rev-vdW-DF2 run on TS geometry for migration of atomic phosphorus into the Al3Ti(110) surface terminated by Al, phosphorus coverage 1.4 nm⁻², connecting the most favorable sites at most 2.15 Å and 2.15–5 Å beneath the surface (remark: the saddle leads to a state with a displaced host atom) finished: lower of the two P vibrational frequencies perpendicular to the path (host atoms fixed) = 279 cm^-1, ν_⊥(P) (higher of two modes perpendicular to the path, fixed host) = 328 cm^-1
rev-vdW-DF2 run on inward-diffusion transition state of P at the stepped Ir(211) surface, 1.4 phosphorus atoms nm⁻², on the path linking the energetically preferred surface and subsurface (to 2.15 Å depth) positions (remark: the saddle leads to a state with a displaced host atom) finished: lower of the two P vibrational frequencies perpendicular to the path (host atoms fixed) = 286 cm^-1, ν_⊥(P) (higher of two modes perpendicular to the path, fixed host) = 432 cm^-1